Calculated properties

Crystal  Case  Method  Remark  Standard-state Gibbs free energy change (25 °C) [kJ/mol]
aqueous conversion of [CaBr(H2O)6]⁺ (capped octahedral, singlet) to [CaBr(H2O)5]⁺ (octahedral, singlet)  balanced by liquid water  LC-ωPBE-D3(BJ)/SMD//B3LYP-D4 with no outer waters  not checked against measurements  -5.8
aqueous conversion of [Ge(HPO4)(H2PO4)(OH)3(H2O)]²⁻ (octahedral, singlet, ligand bound by 2 phosphoryl O, protonated at phosphoryl O ×3) to [Ge(HPO4)(H2PO4)(OH)3]²⁻ (trigonal bipyramidal, singlet, ligand bound by 2 phosphoryl O, protonated at phosphoryl O ×3)  balanced by liquid water; ligand, in any protonation state: phosphate  LC-ωPBE-D3(BJ)/SMD//B3LYP-D4 with no outer waters  not checked against measurements  -13.5
aqueous conversion of [Y(C6H4O2)(OH)(H2O)5] (dodecahedral, singlet, ligand bound by 2 phenolic O) to [Y(C6H4O2)(OH)(H2O)4] (pentagonal bipyramidal, singlet, ligand bound by 2 phenolic O)  balanced by liquid water; ligand, in any protonation state: catecholate  r2SCAN-D4/SMD//B3LYP-D4 with no outer waters  not checked against measurements  -11.1
aqueous conversion of [La(SO4)(OH)(H2O)6] (distorted dodecahedral, singlet, ligand bound by 1 sulfuryl O) to [La(SO4)(OH)(H2O)3] (octahedral, singlet, ligand bound by 2 sulfuryl O)  balanced by liquid water; ligand, in any protonation state: sulfate  LC-ωPBE-D3(BJ)/SMD//B3LYP-D4 with no outer waters  not checked against measurements  -13.5
aqueous conversion of [Mo(C2H3O2)(OH)3(H2O)2] (distorted octahedral, triplet, ligand bound by 1 carboxyl O) to [Mo(C2H3O2)(OH)3(H2O)] (trigonal bipyramidal, triplet, ligand bound by 1 carboxyl O)  balanced by liquid water; ligand, in any protonation state: acetate  ωB97M-V/SMD//B3LYP-D4 with no outer waters  not checked against measurements  0.0
aqueous conversion of [Pd(C2H7NO)2]²⁺ (square planar, singlet, ligand bound by 2 alcohol OH and 2 amine N, protonated at coordinated alcohol O ×2) to [Pd(C2H7NO)2(H2O)2]²⁺ (square planar, singlet, ligand bound by 2 amine N, protonated at alcohol O ×2)  balanced by liquid water; ligand, in any protonation state: ethanolamine  PBE0-D3(BJ)/SMD//B3LYP-D4 with no outer waters  not checked against measurements  15.0
the aqueous conversion of [Sn(C3H4N2)2(H2O)3]²⁺ (roughly square pyramidal, singlet, ligand bound by 2 ring N, protonated at ring N ×2) to [Sn(C3H4N2)2(H2O)2]²⁺ (seesaw, singlet, ligand bound by 2 ring N, protonated at ring N ×2)  balanced by liquid water; ligand, in any protonation state: pyrazole  PBE0-D3(BJ)/SMD//B3LYP-D4 with no outer waters  not checked against measurements  -7.0
the aqueous conversion of [Hf(C3H6NO3)(OH)3(H2O)] (octahedral, singlet, ligand bound by 1 alcohol O and 1 carboxyl O, protonated at amine N) to [Hf(C3H6NO3)(OH)3(H2O)] (octahedral, singlet, ligand bound by 1 amine N and 1 carboxyl O, protonated at alcohol O)  ligand, in any protonation state: L-serinate  ωB97M-V/SMD//B3LYP-D4 with 12 explicit outer waters and a learned potential's vibrations  not checked against measurements; unsure by about 10 kJ/mol  8.0
aqueous conversion of [Zn(C5H7O2)2(H2O)2] (octahedral, singlet, ligand bound by 4 carbonyl O) to [Zn(C5H7O2)2(H2O)] (trigonal bipyramidal, singlet, ligand bound by 4 carbonyl O)  balanced by liquid water; ligand, in any protonation state: acetylacetonate  r2SCAN-D4/SMD//B3LYP-D4 with no outer waters  not checked against measurements  -0.6
aqueous conversion of [Ti(C6H4O2)2(OH)(H2O)]⁻ (distorted octahedral, singlet, ligand bound by 4 phenolic O) to [Ti(C6H4O2)(C6H5O2)(OH)2(H2O)]⁻ (octahedral, singlet, ligand bound by 3 phenolic O, protonated at phenolic O)  balanced by liquid water; ligand, in any protonation state: catecholate  ωB97M-V/SMD//B3LYP-D4 with no outer waters  not checked against measurements  13.2
aqueous conversion of [Sc(C2H4NO2)(OH)(H2O)4]⁺ (pentagonal bipyramidal, singlet, ligand bound by 1 amine N and 1 carboxyl O) to [Sc(C2H5NO2)(OH)2(H2O)3]⁺ (octahedral, singlet, ligand bound by 1 carboxyl O, protonated at amine N)  balanced by liquid water; ligand, in any protonation state: glycinate  r2SCAN-D4/SMD//B3LYP-D4 with no outer waters  not checked against measurements  1.9
aqueous conversion of [Cu(C6H18N4)(H2O)]²⁺ (square pyramidal, doublet, ligand bound by 4 amine N) to [Cu(C6H18N4)]²⁺ (square planar, doublet, ligand bound by 4 amine N)  balanced by liquid water; ligand, in any protonation state: triethylenetetramine  r2SCAN-D4/SMD//B3LYP-D4 with no outer waters  not checked against measurements  5.2